| crystal | space group | system | theory | remark | result |
|---|---|---|---|---|---|
| ordered GaTe0.25Se0.25S0.5 | - | 2D sheet | r2SCAN+D4 | doubtful | electron affinity 3.60 eV |
| Ga2SeTe2 | Cc, no. 9 | - | OFR2 | - | mean electron effective mass 0.23 m_e |
| thiodithiazyl dichloride | P21, no. 4 | 2D sheet, 3-layer stack | TASK | doubtful | electron affinity 4.08 eV |
| YCo2In | Pmma | Ag substituting for In, 1 in 8 | vdW-DF2 | doubtful: it includes the strain energy of another functional's geometry | substitution energy -0.12 eV |
| Ag2SnTe3 | Cmc21, no. 36 | (100) surface plane, thickness t = 6.7 Å | DFT-PBEsol | - | electron affinity 4.45 eV |
| Co2Cu3Al2 | C2/m, no. 12 | - | MACE-MPA-0 (machine-learned potential) | - | volume 12.0 Å³/atom |
| zircon-type ZrSiO4 | - | Mo atom occupying a Zr lattice site, site fraction 1/6 | BEEF-vdW | - | net spin moment of the cell 1.999 μB; largest spin moment on one atom 1.671 μB |
| Ir3Ni5Si8 | Cm, no. 8 | neutral Ir vacancy (6-fold site), 32 atoms per supercell | TM | - | density of states within about 0.4 eV of the Fermi level 0.250 states/eV per atom |
| Ti3Te | Pm-3m, no. 221 | (111) surface plane, thickness t = 7.1 Å | DFT-r2SCAN | - | mean distance to the nearest neighbour 2.837 Å; distance between the film's outermost nuclei 5.128 Å; shortest distance between two atoms 2.817 Å |
| Fe4Rh5Cu | P4/mmm | (101) surface, 8.8 Å film | r2SCAN+rVV10 | - | density of states within about 0.2 eV of the Fermi level 0.490 states/eV per atom; spin polarisation near the Fermi level -51.01 %; largest spin moment on one atom 3.524 μB |
| monoclinic Cu2SiS3 | - | Bi atom occupying a Si lattice site, site fraction 1/6 | DFT-PBEsol | - | substitution energy 1.92 eV |
| In4GaPSb4 | Cm | neutral Sb vacancy (site 1 of 4), 30-atom cell | DFT-HSE06 | - | calculated widest gap near the Fermi level 0.398 eV; calculated gap between filled and empty levels 0.000 eV |
| magnesium acetylide | P42/mnm, no. 136 | Mo atom occupying a Mg lattice site, site fraction 1/16 | r2SCAN+rVV10 | - | substitution energy 2.19 eV |
| Ta3W2Mo4 | P-3m1, no. 164 | Hf atom occupying a Ta lattice site (14-fold site), site fraction 1/12 | DFT-r2SCAN | - | density of states within about 0.4 eV of the Fermi level 0.512 states/eV per atom |
| indium bismuthide | P4/nmm, no. 129 | Re atom occupying an In lattice site, x_Re = 12.5% | DFT-HSE06 | - | density of states within about 0.4 eV of the Fermi level 0.557 states/eV per atom |
| LiTi3Co8Si4 | Pm-3m | - | PET-OMat-S (machine-learned potential) | - | volume 11.5 Å³/atom |
| Pt4Ni4Ge5Si3 | Cm | Fe substituting for Ni (next to 3 Ge and 3 Si), 1 in 8 | DFT-r2SCAN | - | substitution energy 0.57 eV |
| MgZrRhCu | F-43m, no. 216 | neutral Cu-on-Mg antisite, 32 atoms per supercell | DFT-r2SCAN | - | mean outward shift of the defect site's first shell of neighbours -0.015 Å; largest shift of a host atom 0.044 Å |
| NiAuIn4 | P4/mmm | (101) surface, 3.7 Å film | HSE12 | - | density of states within about 0.2 eV of the Fermi level 0.470 states/eV per atom |
| Ti7GaN2 | Fm-3m | O substituting for N, 1 in 8 | SevenNet-0 (machine-learned potential) | - | substitution energy -1.25 eV |
| NaReF6 | Fm-3m | W substituting for Re, 1 in 4 | DFT-r2SCAN | doubtful: the run may have ended in a false, metastable or unconverged electronic or spin state | substitution energy -3.01 eV |
| AuAlSe2 | I-42d, no. 122 | - | PET-OMAD-S (machine-learned potential) | - | highest zone-centre vibration of the computed cell 336.6 cm⁻¹ |
| In8PAs3Sb4 | Pmm2 | - | PET-OMat-S (machine-learned potential) | - | bulk modulus 43 GPa |
| Hg3Zn3Se2Te4 | Cm, no. 8 | - | B3LYP | - | calculated widest gap near the Fermi level 1.019 eV; calculated gap between filled and empty levels 1.019 eV |
| MoPd7Rh | Fmm2 | - | DFT-r2SCAN | - | density of states within about 0.4 eV of the Fermi level 0.936 states/eV per atom; energy of mixing from MoPd8 and MoRh8 in the I4/mmm structure 12.74 meV/atom |
| NbPt2 | I4/mmm, no. 139 | (110) surface plane, thickness t = 4.8 Å | DFT-PBEsol | - | work function 4.79 eV |
| Zr2N | P-3m1, no. 164 | (10-10) surface plane, thickness t = 11.3 Å | WC | doubtful: it includes the strain energy of another functional's geometry | surface energy 2.41 J/m2 |
| Zr2TiSiO8 | Pm, no. 6 | - | mBEEF | - | formation energy -3.22 eV/atom |
| La2NiRuO6 | P21/c | (010) surface, 8.5 Å film | DFT-r2SCAN | - | surface energy 1.36 J/m2 |
| ScIn3Al4N8 | C2 | neutral In vacancy (site 1 of 2), 32-atom cell, from the pure elements | DFT-HSE06 | doubtful: the cell, or its vacuum, may be too small for this result | formation energy 5.30 eV |
| Cu3VS4 | I-42m, no. 121 | Mo atom occupying a vanadium lattice site, site fraction 1/4 | DFT-PBEsol | doubtful: the moment doesn't fit the electron count, so bands are partly filled on this k-mesh | net spin moment of the cell 0.703 μB; largest spin moment on one atom 0.219 μB |
| MgAg2SiSSe3 | Cm, no. 8 | (010) surface plane, thickness t = 16.2 Å | DFT-HSE06 | - | electron affinity 4.05 eV |